Computed values

At the r2SCAN + SOC level, Ta8Mn in I4/mmm shows a MAE per unit volume of -1.11 MJ/m³, a magnetocrystalline anisotropy energy of -1.1 meV per magnetic atom and a spin magnetisation of 0.12 T.
According to r2SCAN+U, CoTi3V2(PO4)6 in P1 has an elastic constant C24 of -0.9 GPa, an elastic constant C25 of -4.8 GPa, an elastic constant C26 of -6.3 GPa, an elastic constant C34 of -2.9 GPa, an elastic constant C35 of -2.9 GPa and an elastic constant C36 of -7.8 GPa.
According to r²SCAN, YScSe2 in R-3m has a volume per atom of 22.1 Å³ per atom.
At the r2SCAN+U level, Cs3Rb2PuO6 in C2/m shows a saturation magnetisation μ_0M_s of 0.044 T.
According to r²SCAN, Y5GeSe4 in I4/m has a wavelength of the reflectance dip of 690 nm and a R at the reflectance dip of 10 %.
At the r2SCAN + SOC level, MgCdP2O7 in C2 shows a VB spin splitting of 0.00 meV and a conduction-band spin splitting Δc of 0.00 meV.
According to r²SCAN, Mg3ZnGa in C2/m has a volume per atom of 19.6 Å³ per atom.
At the r²SCAN level, CoInAs in Pmn21 shows an average Bader volume of Co of 13.4 Å3, an average Bader volume of In of 22.3 Å3 and an average Bader volume of As of 21.2 Å3.
According to r2SCAN+U+rVV10, NaPbVCl6 in P312 has a hull distance of 44 meV per atom, a calculated density of 3.57 g/cc and a ΔEf with SOC of -1.514 eV atom⁻¹.
At the r2SCAN+rVV10 level, C13H13BrCuN2O2 in P-1 shows an enthalpy of formation of -0.15 eV atom⁻¹.
At the r²SCAN level, YSc3O in P21/c shows a logarithmic derivative of the magnetic moment with respect to volume of -0.69 and a modulus of hydrostatic compression of 67.7 GPa.
At the r2SCAN+rVV10 level, K3LaTh2Te6 in C2/m shows an average Bader charge of K of 0.78 e, an average Bader charge of La of 1.62 e, an average Bader charge of Th of 1.91 e and an average Bader charge of Te of -1.30 e.